{"formula": "potassium zinc cadmium hydride (K6ZnCdH10)", "sg": "I-42m", "xc": "PBEsol", "average electron effective mass [m_e]": 0.59}
{"formula": "FH3K4", "sg": "I4/mmm", "xc": "PBEsol", "average electron effective mass [m_e]": 0.79}
{"formula": "Ca2WO5", "sg": "C2", "xc": "LAK", "average electron effective mass [m_e]": 2.97}
{"formula": "Cd2HgSSe2", "sg": "Cmc2_1", "xc": "r2SCAN+D3(BJ)-ATM", "average electron effective mass [m_e]": 0.07}
{"formula": "intermetallic Zr4Au4AlGa3", "sg": "P-43m", "xc": "PBEsol", "average electron effective mass [m_e]": 0.36}
{"formula": "lead copper fluoride (PbCuF4)", "sg": "C2/m", "xc": "HSE06", "average electron effective mass [m_e]": 1.71}
{"formula": "AgGaSTe", "sg": "Cc", "xc": "LDA", "average electron effective mass [m_e]": 0.06}
{"formula": "rubidium potassium technetium oxide (Rb2KTcO4)", "sg": "I-4", "xc": "SCAN+rVV10", "average electron effective mass [m_e]": 1.68}
{"formula": "barium calcium palladium oxide (Ba3CaPd2O6)", "sg": "C2", "xc": "PBEsol", "average electron effective mass [m_e]": 0.82}
{"formula": "Ga6SeTe5", "sg": "Cm", "xc": "PBEsol+D3(BJ)", "average electron effective mass [m_e]": 0.21}
{"formula": "CuOSSc", "sg": "P4/nmm", "xc": "r2SCAN", "remark": "doubtful", "average electron effective mass [m_e]": 1.74}
{"formula": "rubidium magnesium iron hydride (Rb2MgFeH6)", "sg": "P-3m1", "xc": "r2SCAN", "average electron effective mass [m_e]": 1.42}
{"formula": "cesium copper gold chloride (Cs2CuAuCl6)", "sg": "I4/mmm", "xc": "MS0", "average electron effective mass [m_e]": 0.63}
{"formula": "As2Ba4S", "sg": "Fd-3m", "xc": "HLE17", "average electron effective mass [m_e]": 0.67}
{"formula": "Al2Ga2SSe4Te", "sg": "P1", "xc": "r2SCAN", "remark": "doubtful", "average electron effective mass [m_e]": 0.44}
{"formula": "BiBrILaO2", "sg": "Imm2", "xc": "r2SCAN+D3(BJ)", "average electron effective mass [m_e]": 0.29}